Calculated properties

Calculations on antipolar o-HfO₂ (Pbca) with 6.25% La cation substitution compensated by 1.56% vacancies on the O sublattice (clamped to the polar phase's (111) plane at 0% biaxial strain, in its own lowest orientation, one quasi-random Hf30La2O63 cell) with r²SCAN+rVV10 yield a mean Bader net atomic charge on lanthanum of 2.13 e, a mean Bader net atomic charge on hafnium of 2.73 e and a mean Bader net atomic charge on oxygen of -1.36 e.